First-principles data

DFT-r2SCAN predicts that Ba$_{3}$SrAu$_{2}$O$_{4}$Cl$_{2}$ (space group #8) has a hole conductivity effective mass (directional harmonic mean) of 5.172 m₀.
DFT-HSE06 gives MnRuAl (space group #129) a single-crystal elastic constant C33 of 364.0 GPa, a single-crystal elastic constant C44 of 186.4 GPa, a ν$_{VRH}$ of 0.242, a v$_{L}$ (polycrystal) of 7.201 km s⁻¹, a transverse sound velocity v$_{t}$ of the polycrystalline aggregate of 4.203 km s⁻¹ and an elastic Debye temperature θ$_{D}$ of 601.8 K.
M05-2X predicts that CsNaMg$_{2}$As$_{2}$ (space group #99) has a calculated lowest direct bandgap of 3.415 eV.
DFT-r2SCAN gives V$_{3}$WGa$_{2}$C$_{2}$ (space group #156) a volume of 12 Å³ per atom.
vdW-DF-cx predicts that Na$_{2}$AuBr (space group #225) (remark: without LO-TO splitting) has a top zone-centre optical mode of 187 cm-1.
DFT-PBEsol predicts that Ba$_{2}$CaSnSe$_{3}$S (space group #6) has a volume of 30 Å³ per atom.
PET-OMAD-S (machine-learned potential) predicts that CsNaTe (space group P-6m2) has a lowest zone-center optical phonon frequency (negative if imaginary) of 44.27 cm-1.
DFT-r2SCAN predicts that Cs3FCl2 (space group P-3m1) (remark: doubtful: two programs disagree under PBEsol; without LO-TO splitting) has a top zone-centre optical mode of 174 cm-1.